Simulation summary

La2ZnAl3 (space group R-3m); r2SCAN; volume: 21.9 Å³/atom
Hf3Ni4Sb4 (space group P-43m); r2SCAN; ΔEf: -0.65 eV per atom
Co7Pt (space group P-6m2); PBE; largest local moment: 1.77 Bohr magnetons; saturation magnetization: 1.51 T; Fermi-level spin polarization magnitude: 67 %; energy gain of the FM state over the most stable alternative spin configuration: 97 meV per magnetic atom
K2PtBi2 (space group P21/c); r²SCAN+rVV10; modulus of elasticity in shear: 19 GPa; Young modulus: 48 GPa
CdZnB2O5 (space group Pc); r2SCAN; net magnetic moment μ: 0.00 μB/atom
Na5GaSe4 (space group P21/m); PBE; computed band gap Eg: 1.68 eV
CsCrF3 (space group P4/mbm); r²SCAN+U; ρ: 4.77 g cm⁻³; decomposition energy (negative if stable): 41 meV/atom
VCoB2 (space group Amm2); r2SCAN (remark: the magnetic order is undecided); net magnetic moment μ: 0.38 μB/atom
BeHCl (space group C2221); HSE06; computed band gap Eg: 6.77 eV
Sr4CaMg2Pt (space group Fmmm), no spin; r2SCAN; volume: 37.7 Å³/atom
AsF3 (space group Pnma); r²SCAN+D4; ρ: 3.47 g cm⁻³; decomposition energy (negative if stable): -101 meV/atom
CuNbO3 (space group C2/m); HSE06; computed band gap Eg: 2.37 eV; vs experiment: band gap = 2.0 eV (monoclinic)